First-principles data

compound, space group, functional, result
BaCa2Au, Immm, DFT (r2SCAN), nearest-neighbour bond length d(Ca–Au) 3.03 angstrom; nearest-neighbour bond length d(Ba–Au) 3.58 angstrom
Lu(HSeO3)(SeO3)·2H2O, P2_12_12_1, r2SCAN+rVV10, nearest-neighbour bond length d(H–O) 0.97 angstrom; nearest-neighbour bond length d(Se–O) 1.68 angstrom; nearest-neighbour bond length d(Lu–O) 2.22 angstrom
Y4C2TeSe, P-6m2, DFT (r2SCAN), nearest-neighbour bond length d(Y–C) 2.56 angstrom; nearest-neighbour bond length d(Y–Se) 2.95 angstrom; nearest-neighbour bond length d(Y–Te) 3.11 angstrom
Ca2NiIr3, R-3m, DFT (r2SCAN), nearest-neighbour bond length d(Ni–Ir) 2.60 angstrom; nearest-neighbour bond length d(Ca–Ir) 3.06 angstrom
Ba2ZnGa3Al4, P-4m2, DFT (r2SCAN), nearest-neighbour bond length d(Ga–Al) 2.65 angstrom; nearest-neighbour bond length d(Zn–Al) 2.65 angstrom; nearest-neighbour bond length d(Ba–Ga) 3.45 angstrom
Na2Fe2OSe2, I4/mmm, DFT (r2SCAN), nearest-neighbour bond length d(Fe–O) 2.04 angstrom; nearest-neighbour bond length d(Na–O) 2.51 angstrom; nearest-neighbour bond length d(Fe–Se) 2.73 angstrom
CoIn6Bi2, P-62m, r2SCAN+rVV10, nearest-neighbour bond length d(Co–In) 2.73 angstrom; nearest-neighbour bond length d(In–Bi) 3.14 angstrom
La3Sb2S, Fddd, r2SCAN+rVV10, nearest-neighbour bond length d(La–S) 3.07 angstrom; nearest-neighbour bond length d(La–Sb) 3.16 angstrom
BaAuP, Cmcm, r2SCAN+rVV10, nearest-neighbour bond length d(Au–P) 2.39 angstrom; nearest-neighbour bond length d(Ba–P) 3.25 angstrom
Ti2MnGa, P4/mmm, DFT (r2SCAN), nearest-neighbour bond length d(Ti–Ga) 2.80 angstrom; nearest-neighbour bond length d(Ti–Mn) 2.80 angstrom
Bi3InTe4, I4/mmm, r2SCAN+rVV10, nearest-neighbour bond length d(Bi–Te) 3.13 angstrom; nearest-neighbour bond length d(In–Te) 3.19 angstrom
Ba2DyPaS6, P2_1/c, r2SCAN+rVV10, nearest-neighbour bond length d(Pa–S) 2.62 angstrom; nearest-neighbour bond length d(Dy–S) 2.69 angstrom; nearest-neighbour bond length d(Ba–S) 3.15 angstrom
ordered NaBr0.75Cl0.25, Pm-3m, r2SCAN+rVV10, nearest-neighbour bond length d(Na–Br) 2.91 angstrom; nearest-neighbour bond length d(Na–Cl) 2.91 angstrom
Y4NiGe8, Pmm2, DFT (r2SCAN), nearest-neighbour bond length d(Ni–Ge) 2.32 angstrom; Ge–Ge nearest-neighbor distance 2.53 angstrom; nearest-neighbour bond length d(Y–Ge) 2.97 angstrom
ordered PdIn0.5Ga2.5, Immm, DFT (r2SCAN), nearest-neighbour bond length d(Pd–Ga) 2.51 angstrom; nearest-neighbour bond length d(Pd–In) 2.79 angstrom
Sr2ZnGe3, Fmmm, DFT (r2SCAN), nearest-neighbour bond length d(Zn–Ge) 2.40 angstrom; nearest-neighbour bond length d(Sr–Ge) 3.35 angstrom
C6H5Br3Se, C2/c, r2SCAN+rVV10, nearest-neighbour bond length d(C–H) 1.08 angstrom; C–C nearest-neighbor distance 1.39 angstrom; nearest-neighbour bond length d(C–Se) 1.94 angstrom; nearest-neighbour bond length d(Se–Br) 2.40 angstrom; nearest-neighbour bond length d(H–Br) 2.96 angstrom; Br–Br nearest-neighbor distance 2.98 angstrom
AgCu2SiF8, P-1, r2SCAN+U, nearest-neighbour bond length d(Si–F) 1.69 angstrom; nearest-neighbour bond length d(Cu–F) 1.96 angstrom; nearest-neighbour bond length d(Ag–F) 2.29 angstrom
CaLaZn2Ga2, P-3m1, DFT (r2SCAN), nearest-neighbour bond length d(Zn–Ga) 2.58 angstrom; nearest-neighbour bond length d(Ca–Zn) 3.16 angstrom; nearest-neighbour bond length d(La–Ga) 3.24 angstrom
RbLiPuCl6, P-31c, r2SCAN+U, nearest-neighbour bond length d(Li–Cl) 2.59 angstrom; nearest-neighbour bond length d(Pu–Cl) 2.61 angstrom; nearest-neighbour bond length d(Rb–Cl) 3.30 angstrom
Cd4MnSe5, I-4, r2SCAN+rVV10, nearest-neighbour bond length d(Mn–Se) 2.53 angstrom; nearest-neighbour bond length d(Cd–Se) 2.64 angstrom
Sr4Zn2GaSi5, P-6m2, DFT (r2SCAN), nearest-neighbour bond length d(Ga–Si) 2.42 angstrom; Si–Si nearest-neighbor distance 2.42 angstrom; nearest-neighbour bond length d(Zn–Si) 2.42 angstrom; nearest-neighbour bond length d(Sr–Si) 3.31 angstrom; nearest-neighbour bond length d(Sr–Zn) 3.32 angstrom
YRh2Pt, R-3m, DFT (r2SCAN), Rh–Rh nearest-neighbor distance 2.60 angstrom; nearest-neighbour bond length d(Rh–Pt) 2.65 angstrom; nearest-neighbour bond length d(Y–Rh) 3.00 angstrom; nearest-neighbour bond length d(Y–Pt) 3.03 angstrom
C10H16N2O9S3, P-1, r2SCAN+rVV10, nearest-neighbour bond length d(C–H) 1.08 angstrom; nearest-neighbour bond length d(C–O) 1.21 angstrom; nearest-neighbour bond length d(C–N) 1.36 angstrom; nearest-neighbour bond length d(O–S) 1.44 angstrom; C–C nearest-neighbor distance 1.52 angstrom
TbFe(CN)6·4H2O, Cmcm, r2SCAN+rVV10, nearest-neighbour bond length d(O–H) 0.97 angstrom; nearest-neighbour bond length d(C–N) 1.16 angstrom; nearest-neighbour bond length d(Fe–C) 1.89 angstrom; nearest-neighbour bond length d(Tb–O) 2.33 angstrom
CoMn2Te4, Fd-3m, DFT (r2SCAN), nearest-neighbour bond length d(Co–Te) 2.53 angstrom; nearest-neighbour bond length d(Mn–Te) 2.78 angstrom
SrLa7Cu4Sn4O24, Pm, DFT (r2SCAN), nearest-neighbour bond length d(Cu–O) 1.96 angstrom; nearest-neighbour bond length d(Sn–O) 2.03 angstrom; nearest-neighbour bond length d(La–O) 2.38 angstrom; nearest-neighbour bond length d(Sr–O) 2.46 angstrom
Hf2TiNi4Si4, Immm, DFT (r2SCAN), nearest-neighbour bond length d(Ni–Si) 2.29 angstrom; nearest-neighbour bond length d(Ti–Si) 2.62 angstrom; nearest-neighbour bond length d(Hf–Ni) 2.75 angstrom
BaGeSi3O9, P-6c2, DFT (r2SCAN), nearest-neighbour bond length d(Si–O) 1.61 angstrom; nearest-neighbour bond length d(Ge–O) 1.87 angstrom; nearest-neighbour bond length d(Ba–O) 2.76 angstrom
YbMgNi4, F-43m, DFT (r2SCAN), Ni–Ni nearest-neighbor distance 2.43 angstrom; nearest-neighbour bond length d(Mg–Ni) 2.86 angstrom; nearest-neighbour bond length d(Yb–Ni) 2.87 angstrom
RbMnPuBr6, P-31c, r2SCAN+U+rVV10, nearest-neighbour bond length d(Mn–Br) 2.70 angstrom; nearest-neighbour bond length d(Pu–Br) 2.87 angstrom; nearest-neighbour bond length d(Rb–Br) 3.36 angstrom
Na2MnNpS4, P2/m, DFT (r2SCAN), nearest-neighbour bond length d(Mn–S) 2.63 angstrom; nearest-neighbour bond length d(Np–S) 2.65 angstrom; nearest-neighbour bond length d(Na–S) 2.86 angstrom